Calculations on the defect chalcopyrite HgGa2Te4(102) surface with r2SCAN+rVV10 yield a surface energy of 0.47 J/m².

With G₀W₀@r2SCAN, with spin-orbit coupling where it matters, averaged at 300 K, over all directions, we obtain for ordered Cd0.5Zn0.5Te (I-42d) a mean hole mass by G0W0 of 0.49 mₑ.

As measured, Bi3TiNbO9 (Cmc21) has a band gap of 3.1 eV (undoped). With HSE06 hybrid DFT, we obtain for Bi3TiNbO9 (P2_1) a calculated least direct gap of 4.06 eV.

Calculations on TiNb3O6 (R-3) with r2SCAN meta-GGA yield a lattice thermal conductivity along a at 300 K by the Boltzmann equation in r2SCAN of 10.98 W/(m K), a lattice thermal conductivity along b at 300 K by the Boltzmann equation in r2SCAN of 10.98 W/(m K), a lattice thermal conductivity along c at 300 K by the Boltzmann equation in r2SCAN of 13.02 W/(m K), a free path beyond which half of the heat is carried at 300 K by the Boltzmann equation in r2SCAN of 104.6 nm, a mean lattice thermal conductivity with one isotope of each element at 300 K by the Boltzmann equation in r2SCAN of 11.67 W/(m K) and a share of the heat-carrying phonons' scattering that is by four-phonon collisions at 300 K by the Boltzmann equation in r2SCAN of 2.6 %.

With r2SCAN+rVV10, we obtain for the Hf2CuGe4(150) surface (Cmcm) a surface energy of 1.79 J/m².

Calculations on ordered AlSb0.5As0.5 (I-42d) with HSEsol (remark: without LO-TO splitting) yield a highest zone-center phonon of 373 cm⁻¹.

Calculations on Ba6Rh2Ag (P-31m) with r2SCAN meta-GGA (remark: the magnetic order is undecided) yield a largest atomic moment of 0.01 μB, a magnetisation of 0.01 T and a size of the spin polarisation at Fermi level of 30 %.

With HSE06 hybrid DFT, we obtain for Ag2HgGeSe4 (I-42m) a calculated band gap of 0.50 eV.

With Boltzmann equation in r2SCAN, with Ba's mass set to 40, we obtain for Ba2HfO4 (I4/mmm) (temperature: 300, mass of: Ba, mass: 40.0) a mean lattice thermal conductivity at 300 K by the Boltzmann equation in r2SCAN, with one element's mass changed of 5.92 W/(m K), a lattice thermal conductivity in its best direction at 300 K by the Boltzmann equation in r2SCAN, with one element's mass changed of 6.63 W/(m K), a lattice thermal conductivity in its worst direction at 300 K by the Boltzmann equation in r2SCAN, with one element's mass changed of 4.49 W/(m K), a ratio of the best direction's lattice thermal conductivity to the worst's at 300 K by the Boltzmann equation in r2SCAN, with one element's mass changed of 1.47, a mean lattice thermal conductivity with one isotope of each element at 300 K by the Boltzmann equation in r2SCAN, with one element's mass changed of 5.93 W/(m K) and a mean width of the phonons, as a share of their frequency, at 300 K by the Boltzmann equation in r2SCAN, with one element's mass changed of 2.83 %.

With vdW-DF-cx, we obtain for RhBiSb (P2_1/c) a formation energy of -0.32 eV per atom.

With r2SCAN meta-GGA, we obtain for Y3In5O12 (Ia-3d) (remark: without LO-TO splitting) a highest zone-center phonon of 686 cm⁻¹.

With r2SCAN meta-GGA, we obtain for TcCoGe4 (I4/mcm) a formation energy of 0.10 eV per atom.